First-principles data

When the reaction Rh(cod)(Cp)* → Rh(Cp)* + cod* on Rh(111) precovered with 5.7 NH per nm² (1.57 nm² cell, cod: 1,5-cyclooctadiene) is calculated with harmonic transition-state theory on RPBE//rev-vdW-DF2 (remark: DFT didn't follow the whole path; may be too fast, as any rise to the separated fragments isn't counted; the reactant is unbound in this method, so this means little), the log10(kf/s⁻¹) at 200 °C is -16.8, the log10(kf/s⁻¹) at 300 °C is -11.5 and the log10(kf/s⁻¹) at 400 °C is -7.8.

We ran harmonic transition-state theory on r²SCAN+rVV10//rev-vdW-DF2 on MoO(C6H6)* dissociation to Mo(C6H6)* + O* at the (321) surface of molybdenum (remark: the same calculation in rev-vdW-DF2 missed its lab check on barriers; only an estimate, as no saddle converged) and found that its log10(kf/s⁻¹) at 200 °C is 4.6, its log10(kf/s⁻¹) at 300 °C is 6.1, its log10(kf/s⁻¹) at 400 °C is 7.1 and its base-10 logarithm of the per-site reverse rate constant in s⁻¹ at 300 °C and unit coverages is 8.1.

When the reaction Ru(Me-amd)2(CO)2* → Ru(Me-amd)(CO)2* + Me-amd* on Ru(0001) precovered with 10.1 H per nm² (1.59 nm² cell, Me-amd: N,N'-dimethylacetamidinate) is calculated with harmonic transition-state theory on rev-vdW-DF2 (remark: this method missed its lab check on clean surfaces' barriers; the search may have missed a lower arrangement of the layer; DFT didn't follow the whole path; may be too fast, as any rise to the separated fragments isn't counted), the log10(kf/s⁻¹) at 200 °C is 10.7, the log10(kf/s⁻¹) at 300 °C is 11.1, the log10(kf/s⁻¹) at 400 °C is 11.5 and the log10 of the reactive sticking coefficient at 300 °C, neglecting site blocking by the layer is 0.0.

When the decomposition of CHNH* into HCN* and H* over Ni/Si-terminated NiSi(010) (lattice constants ordered b < a < c) is calculated with harmonic transition-state theory on r²SCAN+rVV10//rev-vdW-DF2 (remark: the same calculation in rev-vdW-DF2 missed its lab check on barriers), the log10(kf/s⁻¹) at 200 °C is 1.0, the log10(kf/s⁻¹) at 300 °C is 3.1, the log10(kf/s⁻¹) at 400 °C is 4.6 and the base-10 logarithm of the per-site reverse rate constant in s⁻¹ at 300 °C and unit coverages is 3.7.

When the reaction Zn(C2H5)(acac)* → Zn(acac)* + C2H5* on Ir(111) (acac: acetylacetonate) is calculated with harmonic transition-state theory on optB88-vdW//rev-vdW-DF2 (remark: the same calculation in rev-vdW-DF2 missed its lab check on barriers), the log10(kf/s⁻¹) at 200 °C is 13.0, the log10(kf/s⁻¹) at 300 °C is 13.1, the log10(kf/s⁻¹) at 400 °C is 13.1, the base-10 logarithm of the per-site reverse rate constant in s⁻¹ at 300 °C and unit coverages is 10.3 and the base-10 logarithm of the reactive sticking coefficient at 300 °C is 0.0.

When the bond scission step SiHOC(CH3)(CHC(CH3)(O))* → SiOC(CH3)(CHC(CH3)(O))* + H* on the Ru/Si termination of CsCl-type RuSi(110) is calculated with harmonic transition-state theory on r²SCAN+rVV10//rev-vdW-DF2 (remark: the same calculation in rev-vdW-DF2 missed its lab check on barriers), the log10(kf/s⁻¹) at 200 °C is 5.8, the log10(kf/s⁻¹) at 300 °C is 7.3, the log10(kf/s⁻¹) at 400 °C is 8.4 and the base-10 logarithm of the per-site reverse rate constant in s⁻¹ at 300 °C and unit coverages is 7.1.

When the H-elimination step cyclo[CH2CH2CH2CHCH]* → cyclo[CH2CH2CHCHCH]* + H* on an W(110) slab is calculated with harmonic transition-state theory on RPBE//rev-vdW-DF2, the log10(kf/s⁻¹) at 200 °C is 8.3, the log10(kf/s⁻¹) at 300 °C is 9.1, the log10(kf/s⁻¹) at 400 °C is 9.7, the base-10 logarithm of the per-site reverse rate constant in s⁻¹ at 300 °C and unit coverages is 7.0 and the base-10 logarithm of the reactive sticking coefficient at 300 °C is -2.7.

When loss of one Cl atom from adsorbed SiBrCl2 to the surface, forming SiBrCl* and Cl*, on Si-terminated TiSi2 (C54) (111) is calculated with harmonic transition-state theory on optB88-vdW//rev-vdW-DF2 (remark: the same calculation in rev-vdW-DF2 missed its lab check on barriers), the log10(kf/s⁻¹) at 200 °C is 10.5, the log10(kf/s⁻¹) at 300 °C is 10.9, the log10(kf/s⁻¹) at 400 °C is 11.1 and the base-10 logarithm of the per-site reverse rate constant in s⁻¹ at 300 °C and unit coverages is 11.7.